1. PrPdSn (Pnma, no. 62): DFT (r2SCAN) formation energy -0.95 eV per atom
2. BaLaF5 (C2/c, no. 15): hybrid DFT (HSE06) computed least direct gap 9.36 eV
3. PbAc2I2 (R-3m): hybrid DFT (HSE06) computed band gap 0.73 eV
4. PCl2F (Pnma, no. 62): diffusion Monte Carlo on cohesion (with LDA's fixed nodes, against r²SCAN+rVV10) correction by diffusion Monte Carlo to the cohesive energy -0.12 eV per atom